Simulation summary

formula & symmetry & theory & coupled-cluster CCSD(T) lattice energy E_latt [kJ/mol] \\
\hline
CON6 & Pnma & CCSD(T) on pairs of molecules (with Hartree-Fock, MP2 and D4 for the rest) & 68.4 \\